formula & symmetry & method & result \\
\hline
thallium(I) hexafluoroarsenate & R-3, rhombohedral & DD-RSH-CAM with spin-orbit coupling & calculated band gap 8.14 eV \\
ZrMoAl & Amm2, orthorhombic & r2SCAN & net transport spin polarization along the majority-spin direction 0.00 %; minimum plasma energy ħω_p over all directions 2.20 eV; largest principal value of the plasma frequency tensor 2.35 eV; ρ_0λ 21.1 10⁻¹⁶ Ω m²; ρλ figure of merit along the optimum axis 20.3 10⁻¹⁶ Ω m²; ρλ along the worst axis 21.7 10⁻¹⁶ Ω m² \\